Calculated properties

According to r2SCAN+rVV10, AsH3 on aminated monoclinic HfO2(001) bearing 3.8 nm⁻² bridging NH2 and 3.8 nm⁻² bridging OH (coverage 0.95 per nm², intact) (remark: the surface is metastable, as it has a lower form) has a shortest bond from adsorbate As to surface Hf of 3.16 Å and a largest change in As-H bond length on adsorption of -0.005 Å.